Calculated properties

| Crystal | Space group | Theory | Cell volume per atom [Å³/atom] |
|---|---|---|---|
| Co3Cu | P4/mmm | GGA-PBEsol | 10.6 |
| GaSb | Pa-3 | LDA | 25.7 |